Computed values

| Crystal | Symmetry | System | Method | Density of states within about 0.2 eV of the Fermi level [states/eV per atom] |
|---|---|---|---|---|
| AgCuPdSn | No. 31 | (100) slab, film thickness 6.8 Å | PBE | 0.520 |